Ga3PSb2 in P3m1, neutral Ga vacancy (next to 4 Sb), 24-atom cell, from the pure elements / DFT-LDA (remark: doubtful: it includes the strain energy of another functional's geometry) / defect formation energy: 1.87 eV
ordered Mg$_{0.4}$Cd$_{0.6}$S in #160, neutral sulfur vacancy (site 5 of 5), 30-atom cell, from the pure elements / r2SCAN-L (remark: doubtful: it includes the strain energy of another functional's geometry) / defect formation energy: 3.92 eV
Mg8Rh2Au in P-1, neutral N interstitial, 33-atom cell, from the pure elements / GGA-PBEsol / defect formation energy: -0.31 eV
Sc$_{3}$In$_{2}$Al in #123, neutral scandium antisite on the indium site, 24-atom cell, from the pure elements / DFT-LDA / defect formation energy: 0.88 eV
BaScAuSe3 in P21/m, neutral Au-on-Se antisite (next to 3 Au, 2 Ba and 1 Sc), 24-atom cell, from the pure elements / r²SCAN / defect formation energy: 1.90 eV
Hf$_{2}$TiGeO$_{8}$ in #3, neutral hafnium vacancy (site 2 of 2), 36-atom cell, from the pure elements / r2SCAN+D3(BJ)-ATM (remark: doubtful: it includes the strain energy of another functional's geometry) / defect formation energy: 16.53 eV
Hf$_{6}$InN in #148, neutral nitrogen vacancy, 32-atom cell, from the pure elements / r²SCAN (remark: doubtful) / defect formation energy: 3.99 eV
YPdTl in #157, neutral yttrium antisite on the palladium site (next to 3 Tl and 6 Y), 27-atom cell, from the pure elements / GGA-PBEsol / defect formation energy: 2.89 eV